First-principles data

gaseous CrBr4 / ωB97M(2)//PBE0-D3(BJ) / energy of the broken-symmetry singlet relative to the triplet: 38.8 kJ/mol
gaseous PH(iPr)⁻, singlet, anion of: hydrido(isopropyl)phosphorus / ωB97X-D3(BJ) / P-H distance (center to ligand): 1.435 Å / P-C distance (center to ligand): 1.886 Å / C-P-H angle: 95 degrees
SiH3(NiPr2) adsorbed on bare W(110), coverage 0.88 per nm², intact / r2SCAN+rVV10 (remark: this method missed its lab check; partly dissociated, with a bond stretched by over 18%; at best metastable, as a reacted form is lower in r2SCAN+rVV10) / adsorption energy (negative if bound): -3.70 eV
low-density a-InGaZnO₄ (ρ = 5.53 g/cm³), O atom (bonded to 1 In and 2 Ga; 2.55 Å from the defect) at an O vacancy (charge +2; the missing O was bonded to 2 Ga and 3 Zn; nearest metals Zn at 2.1 Å, Ga at 2.2 Å, Zn at 2.4 Å, Zn at 2.4 Å and Ga at 2.8 Å) / LAK on r2SCAN geometries (remark: such values missed their lab check; a learned potential made the glass; includes a lasting rearrangement of the glass) / quadrupole coupling C_Q of ¹⁷O: 4.69 MHz
indium gallium oxide (amorphous, 1 In per 2 Ga), O atom (bonded to 3 Ga; 3.30 Å from the defect) at interstitial H (charge -1; as H on metal; nearest metals Ga at 1.8 Å, In at 1.9 Å, In at 2.7 Å, Ga at 2.9 Å and Ga at 3.4 Å) / HSE06 on r2SCAN geometries (remark: such values missed their lab check; a learned potential made the glass; usually not the lowest form at this charge) / quadrupole coupling C_Q of ¹⁷O: 6.59 MHz
the reaction Ni(CH3NC(CH3)NCH2)(Me-amd)* → Ni(Me-amd)* + CH3NC(CH3)NCH2* on Ni-terminated δ-Ni2Si(100) (axes b < a < c), Me-amd: N,N'-dimethylacetamidinate / RPBE//rev-vdW-DF2 / activation barrier from the adsorbed reactant: 0.03 eV
monoclinic HfO2 in P21/c, interstitial H, charge -1, C1 symmetry, local vibrational mode: the 3rd highest of 3 / HSE06 at r2SCAN's lattice / harmonic wavenumber: 1006 cm-1
polar orthorhombic (Pca21) HfO₂ with Dy on 12.5% of the cation sites and compensating vacancies on 3.12% of the O sites, 0 GPa, Hf₂₈Dy₄O₆₂ quasirandom supercell, single configuration / HSE06 hybrid DFT (remark: not checked against measurements) / lattice constant a: 5.264 Å / lattice constant b: 5.076 Å / lattice constant c: 5.128 Å
elementary step Ni(CH₂CHCH₂)(CH₂CHCH)* + * → Ni(CH₂CHCH₂)* + CH₂CHCH* on Si-terminated NiSi₂(111) / RPBE//rev-vdW-DF2 / activation barrier from the adsorbed reactant: 0.19 eV
monoclinic ZrO2(010) between TiN(001) electrodes with 5.5 more O per nm², N atom (bonded to 1 C at 1.34 Å and 4 Ti at 2.06 to 2.20 Å; bonded to the added C; in the electrode's outer plane) at C on O's site (0.8 Å outside the electrode's outer plane) in a stack / r2SCAN ΔSCF (remark: atoms' shifts narrowly missed their lab check; one small model of the interface; includes a wider rearrangement of the stack; atoms move off their sites) / core-level N 1s binding-energy shift (relative to the same atom without the defect): 1.24 eV
an intermediate of the gas-phase oxidative addition Ni(CO)3 + SiH4 → NiH(SiH3)(CO)3, singlet, with both the old and the new bonds / PW6B95-D3(BJ)//ωB97X-D3(BJ) (remark: not checked against measurements) / enthalpy at 298 K relative to the separated reactants: -23.6 kJ/mol
the gas-phase reaction W(CO)3 → W(CO)2 + CO / a collision-limit estimate on PBE0-D3(BJ) (remark: not checked against measurements) / log10 of an upper bound on the high-pressure rate constant in s⁻¹ (200 °C): -12.4 / log10 of an upper bound on the high-pressure rate constant in s⁻¹ (300 °C): -6.9 / log10 of an upper bound on the high-pressure rate constant in s⁻¹ (400 °C): -3.1
the reaction C2* → 2 C* on Al/Ni-terminated NiAl(110) / RPBE//rev-vdW-DF2 (remark: a much lower path may exist) / activation barrier from the adsorbed reactant: 2.13 eV
an intermediate of the gas-phase ligand exchange TaCl5 + Al(C2H5)3 → Ta(C2H5)Cl4 + Al(C2H5)2Cl, singlet, with both the old and the new bonds / r2SCAN-D4//ωB97X-D3(BJ) (remark: not checked against measurements) / enthalpy at 298 K relative to the separated reactants: -77.6 kJ/mol
chlorinated (110) surface of rutile TiO₂ bearing 2.6 Cl/nm² at terminal sites and 2.6 Cl/nm² at bridging sites, etch step *TiCl2 + *O + HF(g) + H2O(g) → *TiCl2-F + *O-H + H2O(g) (HF splitting its H-F bond over TiCl2 and O, with H2O as the proton's relay), 1.15 nm² cell, site where one titanium atom initially has bonds of 1.83, 1.84, 1.96 and 2.01 Å to oxygen and 2.47 and 2.50 Å to chlorine / ωB97M-V//r2SCAN+rVV10 (remark: not checked against measurements; includes the strain of a crowded layer; sensitive to the slab's thickness) / co-adsorption energy of both molecules before reaction (negative if bound): -2.21 eV
bare TiN(100), reaction [C5H7O2]* + Ru(EtCp)2 → EtCp* + [C5H7O2]Ru(EtCp)* (Ru(EtCp)2 = bis(ethylcyclopentadienyl)ruthenium) at a full inhibitor layer of acetylacetone (enol) (bound by Hacac → C5H7O2* + ½ H2; 3.4 per nm²), 1.78 nm² cell / optB88-vdW//r2SCAN+rVV10 (remark: not checked against measurements; a structure isn't fully relaxed; a surface atom is drawn up, over an unknown barrier; from a constrained structure, not a true saddle; its electronic state is in doubt) / transition-state energy (relative to the separated reactants): 7.06 eV / activation barrier (from the adsorbed state): 7.84 eV
the gas-phase dissociation AlH(OiPr) → AlH + OiPr / CCSD(T)//ωB97X-D3(BJ) (remark: not checked against measurements) / bond dissociation energy at 0 K: 3.53 eV
gas-phase reaction AlMe2(NEt2) → AlMe2 + NEt2 / a collision-limit estimate on ωB97M(2)//PBE0-D3(BJ) (remark: not checked against measurements) / log10 of an upper bound on the high-pressure rate constant in s⁻¹ (200 °C): -24.4 / log10 of an upper bound on the high-pressure rate constant in s⁻¹ (300 °C): -16.8 / log10 of an upper bound on the high-pressure rate constant in s⁻¹ (400 °C): -11.4
BBB* → B2* + B* on the Si-terminated tetragonal WSi₂(112) surface / harmonic transition-state theory on r2SCAN+rVV10//rev-vdW-DF2 (remark: the same calculation in rev-vdW-DF2 missed its lab check on barriers; an adsorbed atom has sunk below the surface; the surface itself rearranges; a lower path, on which other bonds change too, may exist; only an estimate, as no saddle converged) / log10 of the backward rate constant in s⁻¹ (300 °C, per site at unit coverages): 5.2
ZnO, (S_O + Sn_Zn) complex, charge +2, C3v symmetry, local vibrational mode: the 2nd highest of 2 found about its light atoms, 2-fold degenerate, in a phonon gap / r2SCAN meta-GGA (remark: its lab check passed, but had no case like this; further local modes may be missing) / isotope shift of the harmonic wavenumber (³⁴S in place of ³²S at the defect's S): -7.3 cm-1
InAs, point defect Sb_In, defect charge +2, carrier-phonon scattering not included / HSE06 (partly with r2SCAN force constants) + T-matrix and Boltzmann transport (remark: the same calculation in r2SCAN missed its lab check on dopants that give free carriers; the defect's scattering is probably a little low) / threshold defect concentration (lowering the lattice thermal conductivity at 300 K by 10%): 3.9e+19 cm⁻³ / threshold defect concentration (lowering the lattice thermal conductivity at 300 K by 50%): 8.6e+20 cm⁻³
amorphous Si₂N₂O surface terminated with 1.7 NH₂, 3.4 OH and 3.4 NH groups per nm², reaction O-H* + Ru(tmm)(CO)3 → O-Ru(CO)3(tmm·H)* (Ru(tmm)(CO)3 = tricarbonyl(trimethylenemethane)ruthenium) at a full inhibitor layer of (dimethylamino)trimethylsilane (bound by SiMe3(NMe2) + H* → SiC3H9* + C2H7N; 2.5 per nm²), simulation cell cross-section 1.18 nm² / rev-vdW-DF2//r2SCAN+rVV10 (remark: not checked against measurements; from a constrained structure, not a true saddle; its edge-sharing tetrahedra may be unusually reactive; one patch of a glass that a learned potential made; the slab has a lower form) / transition-state energy (relative to the separated reactants): 3.59 eV / activation barrier (from the adsorbed state): 3.94 eV / shift of the transition-state energy by the inhibitor (inhibited less uninhibited surface, each at its best site): 3.18 eV
a single Mo adatom on Cu(100) with Ni in a quarter of its top layer / DFT (PBEsol) (remark: not checked against measurements; functionals disagree on its spin; the added element's arrangement is assumed) / hopping diffusion barrier in the easiest direction: 1.037 eV
adsorbate-free W(110) against non-crystalline Si₃N₄ with 4.3 NH₂ and 4.3 NH per square nanometre, initial uptake of tetrakis(ethylmethylamido)hafnium after the inhibitor (dimethylamino)trimethylsilane (100 Pa; a layer with a one-molecule gap in each cell wherever it stays), 10 Pa precursor partial pressure / transition-state theory on r2SCAN+rVV10 (no better than guessing on published processes) (remark: this method missed its lab check on sticking probabilities; first steps on ideal surfaces, not a film's selectivity; one patch of a glass that a learned potential made; the slab has a lower form; this approach missed its lab check on selectivity) / log10 of the uptake rate on W(110) over that on Si3N4 (150 °C): 0.3 / log10 of the uptake rate on W(110) over that on Si3N4 (250 °C): 1.7 / log10 of the uptake rate on W(110) over that on Si3N4 (350 °C): 2.8
thermal ALD of Rh on Rh(111) from Rh(acac)(cod), then CH3CH2I, then H2, doses: 10 Pa for 2 s then 100 Pa for 10 s then 100 Pa for 10 s, with 5 s purges, acac: acetylacetonate, cod: 1,5-cyclooctadiene / a mean-field microkinetic model on optB88-vdW//rev-vdW-DF2 (worse than guessing on published processes) (remark: this model missed its lab check; the model has no sink for the precursor's carbon, so any that stays limits growth) / lowest temperature of the ALD window (scanned from 50 to 400 °C): 400 °C
Si, (Ge_Si + N_Si) complex, charge 0, spin 1/2, about C3v symmetry, nucleus: N with 3 Si at 1.84 Å, part of the defect, 3.09 Å from the atom with the most spin / r2SCAN on HSE06 geometries (remark: sensitive to the k-mesh; in a test radical the isotropic part was over 25% off the all-electron value) / isotropic ¹⁴N hyperfine coupling a: 40.8 MHz / axial ¹⁴N hyperfine coupling b (A∥ = a + 2b): 2.38 MHz
Pt₉Cu₃B₅ in P6̄2m, #189, after r2SCAN structural relaxation / LAK + Boltzmann transport with a constant mean free path (remark: the same calculation in r2SCAN missed its lab check; the mean Hall coefficient's sign depends on the scattering that is assumed; so anisotropic that a polycrystal's value can lie far from the mean) / ordinary weak-field Hall coefficient at 295 K (negative if electron-like) (field along a): -6.73 ×10⁻¹⁰ m³/C / ordinary weak-field Hall coefficient at 295 K (negative if electron-like) (field along c): 5.79 ×10⁻¹⁰ m³/C / ordinary weak-field Hall coefficient at 295 K (negative if electron-like) (averaged over directions): -2.56 ×10⁻¹⁰ m³/C
a-In–Ga–Zn–O with cation ratio In:Ga:Zn = 2:1:1, O atom (bonded to 1 In and 2 Ga; 2.91 Å from the defect) at interstitial H (charge -1; as H on metal; nearest metals In at 1.9 Å, In at 2.0 Å, Ga at 3.2 Å, Ga at 3.3 Å and In at 3.3 Å) / LAK on r2SCAN geometries (remark: such values missed their lab check; a learned potential made the glass; usually not the lowest form at this charge) / quadrupole coupling C_Q of ¹⁷O: 4.97 MHz
[CrOF₄(OH)]- (solvent: water), octahedral coordination, spin singlet / B3LYP-D4/C-PCM with no outer waters / highest harmonic wavenumber: 3630 cm-1
gaseous SbMe2(SiH3) / PBE0-D3(BJ) / dipole moment: 0.94 D / HOMO energy: -6.56 eV / theoretical HOMO-LUMO gap: 6.10 eV / zero-point energy: 254.8 kJ/mol / standard entropy at 298 K: 385 J/(mol K) / harmonic wavenumber of the strongest infrared band: 860 cm-1
amorphous Al2O3 with 7.2 OH per nm², reaction O-H* + MoCl5 → O-MoCl4* + HCl at a full inhibitor layer of HCOOH (bound by HCOOH + OH* → CHO2* + H2O; 4.5 per nm²), 1.11 nm² cell, gas at 10 Pa / transition-state theory on optB88-vdW//r2SCAN+rVV10 (remark: not checked against measurements; an unconfirmed saddle; one patch of a glass that a learned potential made; other bonds change too; the slab has a lower form; with estimated vibrations) / log10 of the net rate per site in s⁻¹, ignoring competing reactions (250 °C): -9.1 / log10 of the net rate per site in s⁻¹, ignoring competing reactions (400 °C): -7.3 / log10 of the net rate per site in s⁻¹, ignoring competing reactions (550 °C): -6.2
gas-phase dissociative electron attachment e⁻ + ZrCl2(NMe2)2 → ZrCl(NMe2)2 + Cl⁻ / B2GP-PLYP-D3(BJ)//ωB97X-D3(BJ) (remark: not checked against measurements) / thermochemical threshold energy at 0 K: 1.77 eV